additional He atom in a-Ta<sub>2</sub>N, 1.82, 2.05 and 2.19 Å from nearby tantalum atoms, at the highest TS of one cell's lowest-barrier percolating path / DFT (r2SCAN) (remark: a learned potential made the glass; no mode is imaginary here, as the unstable one also moves the host) / frequency of the lowest of three localized He vibrations with the host held fixed: 224 1/cm / intermediate of the three vibrational eigenfrequencies of the He atom in a static host: 610 1/cm / He vib. freq. (highest of 3, fixed host): 900 1/cm